First-principles data

- orthorhombic In2O3 (indium oxide) [Pbcn], +3% (010) biaxial strain, out-of-plane dimension fixed: PET-OMat-S (machine-learned potential) strain energy per atom 22.93 meV per atom, direction-averaged in-plane stress σip (positive for tension) 8.815 GPa
- tetragonal Sc3Pd2Ni [P4/mmm], uniaxial [110] strain of -3%, laterally clamped: optB88-vdW (remark: doubtful) strain energy per atom 8.376 meV per atom
- AlGaSnI6 [R3], +1% uniaxial strain along [1-100]: DFT (LDA) strain energy per atom 0.254 meV per atom, longitudinal stress in uniaxial tension (+) or compression (−) 0.226 GPa
- zinc blende magnesium selenide, biaxially strained by -1.6% in the (001) plane: SOGGA11 (remark: doubtful: the cells may be in different spin or electronic states, so their differences needn't come from the stated change) strain energy per atom 2.036 meV per atom, direction-averaged in-plane stress σip (positive for tension) -0.701 GPa
- rhombohedral Sc2InAlN4 [R-3m], biaxially strained by -1.5% in the (0001) plane: DFT-r2SCAN strain energy per atom 8.474 meV per atom, direction-averaged in-plane stress σip (positive for tension) -8.111 GPa
- monoclinic Au4AgIn [C2/m], under uniaxial strain of -1.6% in the [001] direction: PET-OMAD-S (machine-learned potential) strain energy per atom 0.866 meV per atom, longitudinal stress in uniaxial tension (+) or compression (−) -1.025 GPa
- CdHgZn2Se4 [Cm], +2% uniaxial strain along [100], other dimensions held: DFT-PBEsol strain energy per atom 2.714 meV per atom, longitudinal stress in uniaxial tension (+) or compression (−) 1.702 GPa
- orthorhombic CdPb2S3 [Immm], biaxially strained by -0.8% in the (001) plane: SevenNet-l3i5 (machine-learned potential) strain energy per atom 0.991 meV per atom, direction-averaged in-plane stress σip (positive for tension) -0.800 GPa
- Si4GeC3 [P-43m], -1.6% biaxial strain in the (001) plane: PET-MAD-S 1.6 (machine-learned potential) strain energy per atom 6.957 meV per atom, direction-averaged in-plane stress σip (positive for tension) -5.584 GPa
- tetragonal Pt5Au [P4/mmm], biaxially strained by -1.2% in the (001) plane: EAM (force field) strain energy per atom 1.677 meV per atom, direction-averaged in-plane stress σip (positive for tension) -1.447 GPa
- 1T-platinum disulfide, shear strain of +2.25% between the [1-100] and [0001] directions: GFN1-xTB (tight binding) (remark: doubtful: it relaxed to a cell whose proportions differ from the given one's by over 8%) strain energy per atom -48.11 meV per atom, shear stress τ 1.460 GPa
- cubic FeSi (iron monosilicide) [Pm-3m], biaxially strained by -1% in the (110) plane: CHGNet 0.3.0 (machine-learned potential) strain energy per atom 1.545 meV per atom, direction-averaged in-plane stress σip (positive for tension) -2.635 GPa
- monoclinic TaNbAs4 [Cm], under uniaxial strain of +1.5% in the [001] direction: HISS+SOC strain energy per atom 3.467 meV per atom, longitudinal stress in uniaxial tension (+) or compression (−) 4.138 GPa
- rhombohedral GaAl3BP5 [R3m], +2% (0001) biaxial strain, out-of-plane dimension fixed: DFT-PBEsol strain energy per atom 9.696 meV per atom, direction-averaged in-plane stress σip (positive for tension) 4.008 GPa
- tetragonal GeS2 (germanium disulfide) [I-42d], uniaxial [110] strain of +2.4%, laterally clamped: MACE-MPA-0 (machine-learned potential) strain energy per atom 1.403 meV per atom, longitudinal stress in uniaxial tension (+) or compression (−) 0.731 GPa
- wurtzite cadmium selenide, under uniaxial strain of -1.5% in the [11-20] direction: bond-order (force field) strain energy per atom 1.216 meV per atom, longitudinal stress in uniaxial tension (+) or compression (−) -0.965 GPa